1. CaScSe$_2$ (110) (space group P4/mmm, no. 123), 8.4 Å film: r2SCAN meta-GGA surface formation energy 0.42 J/m2
2. Co5Ni2 (space group C2/m), (001) surface, 16.2 Å film: r2SCAN+rVV10 work function Φ 4.32 eV
3. Mg$_2$Sc$_3$Ag$_3$ (space group P$\bar{1}$, no. 2), neutral magnesium-on-silver antisite (MgAg) (8-fold site), 32-atom cell: HSE06 hybrid DFT density of states within about 0.4 eV of the Fermi energy 0.540 states/eV per atom
4. Hf$_3$ZrNi$_4$Ge$_4$ (space group Pm, no. 6): r2SCAN meta-GGA calculated band gap 0.00 eV
5. Mo$_4$As$_3$P (space group Pm, no. 6), nickel on the arsenic site (NiAs) (site 1 of 3), 1 in 12: HSE06 hybrid DFT substitution energy 1.89 eV
6. Ni$_2$Ge (dinickel germanide) (space group P6$_3$/mmc, no. 194), chromium on the germanium site (CrGe), 16.7% Cr: GGA-PBEsol density of states within about 0.4 eV of the Fermi energy 0.734 states/eV per atom, DOS spin polarization near E$_F$ 22.55 %, total magnetization of the cell 2.841 Bohr magnetons, maximum local spin moment 2.269 Bohr magnetons
7. PdPtGe (space group P63mc): GGA-PBEsol density of states within about 0.4 eV of the Fermi energy 0.344 states/eV per atom
8. BaCuSn (100) (space group P4/nmm, no. 129), 11.7 Å film: BEEF-vdW (remark: doubtful: it includes the strain energy of another functional's geometry) surface formation energy 0.56 J/m2
9. Nb$_3$Ta$_2$N$_5$ (space group Cm, no. 8): rSCAN density of states within about 0.4 eV of the Fermi energy 0.097 states/eV per atom
10. ScMg$_2$Cu$_2$ (space group P$\bar{1}$, no. 2): r2SCAN meta-GGA (remark: doubtful: the cells may differ in a second way, such as a distortion that only some of them made, so their differences needn't come from the stated change) density of states within about 0.4 eV of the Fermi energy 0.508 states/eV per atom
11. α-uranium tetrafluoride oxide, neutral oxygen vacancy (VO), 36-atom cell: GGA-PBEsol average outward displacement of the defect's nearest neighbors -0.540 angstrom, largest displacement of a host atom 2.377 angstrom
12. Mo$_3$Ir (space group Pm$\bar{3}$n, no. 223), platinum on the iridium site (PtIr), 1 in 8: r2SCAN meta-GGA substitution energy 0.01 eV